At the transition-state theory on r2SCAN+rVV10 level, the etch step (*Ge)(*GeH)GeF2 + HF(g) + HF(g) → (*Ge)GeF3 + *GeH2 + HF(g) (HF breaking the Ge-Ge chain bond, with a second HF as the proton's relay; once the site has reacted with 1 HF) on hydrogen-terminated germanium (110) with one Ge-H bond per top-layer atom (simulation cell of 1.36 nm²) (remark: this method missed its lab check on barriers) shows a log10 of the rate constant of crossing the barrier in s⁻¹ (from the adsorbed state, 25 °C) of -15.8, a log10 of the rate constant of crossing the barrier in s⁻¹ (from the adsorbed state, 250 °C) of -4.0 and a log10 of the rate constant of crossing the barrier in s⁻¹ (from the adsorbed state, 600 °C) of 2.3.
According to TASK, a V_S–F complex near the a-HfO2/1L-WS2 interface (1.5 Å from interface 1, on the WS2 monolayer side) (remark: one site in one model; one charge is only metastable; the same calculation in HSE06 missed its lab check) has a transition level above valence band of monolayer WS2 (0/-1) of 1.89 eV.
According to B2GP-PLYP-D3(BJ)//ωB97X-D3(BJ), the gas-phase dissociative ionization e⁻ + MnCp(CO)(PH3) → Mn(CO)(PH3) + Cp⁺ + 2 e⁻ (remark: not checked against measurements; a ground state's spin is unsure; spin-contaminated) has a thermochemical threshold energy at 0 K of 11.95 eV.
At the binary-encounter-Bethe (BEB) theory on G0W0 levels//ωB97X-D3(BJ) level, gaseous GeMe3(acac) (name: (acetylacetonato)trimethylgermane) (remark: not checked against measurements) shows an electron energy at the peak of the ionization cross section of 74 eV.